First-principles data

rhombohedral Gd2CuCoO6 (R-3, no. 148) by derived from r²SCAN+U and from harmonic phonons (PBEsol) → volumetric heat capacity at 298 K (PBEsol, harmonic approximation) 3.13 MJ/(m³·K)
trigonal NaCaYF6 (P3, no. 143) by derived from r²SCAN and from harmonic phonons (PBEsol) → volumetric heat capacity at 298 K (PBEsol, harmonic approximation) 2.99 MJ/(m³·K)
rhombohedral Li2CuCoO4 (R-3m, no. 166) by derived from r²SCAN+U and from harmonic phonons (PBEsol) → volumetric heat capacity at 298 K (PBEsol, harmonic approximation) 3.84 MJ/(m³·K)
cubic nickel oxide (Fm-3m, no. 225) by derived from r²SCAN+U and from harmonic phonons (PBEsol) → volumetric heat capacity at 298 K (PBEsol, harmonic approximation) 3.85 MJ/(m³·K)